{"compound": "InGa3As2Sb2", "space_group": "Fmm2", "method": "B3LYP", "remark": "doubtful: it includes the strain energy of another functional's geometry", "formation energy referenced to the P-4m2 phases of In2AsSb and Ga2AsSb [meV/atom]": 8.529}